First-principles data

Q: What does optB86b-vdW on r²SCAN geometries give for Si migration by the vacancy mechanism in TiTaN2 [I41/amd] (an ordered alloy, on N's site, paired with a vacancy of N) (remark: the same calculation in r2SCAN missed its lab check; diffusion in real samples may be far faster)?
A: The equilibrium-vacancy diffusion activation energy with the chemical potential set by N₂ is 4.50 eV.

Q: What does optB88-vdW on rev-vdW-DF2 geometries give for an ordered monolayer of the alcohol C12H26O (R-OH → RO* + H*, R = dodecyl, H* on a surface anion) on rutile SnO₂, clean (110) surface (areal density 3.11 nm⁻², 2-molecule supercell) (remark: this kind of calculation missed its lab check; sensitive to the slab's thickness; such changes were mostly too negative)?
A: The change in work function after coating, taken as the vacuum-level step with band bending neglected is -1.19 eV.